Calculated properties

| Crystal | Space group | System | Theory | Result |
|---|---|---|---|---|
| Nb2PdAl3 | P63/mmc | (21-30) surface | r2SCAN | surface energy 2.24 J/m2 |
| Ti2GeO6 | P-31m, No. 162 | - | r²SCAN+U+rVV10 | shear modulus 144 GPa; Young's modulus 364 GPa |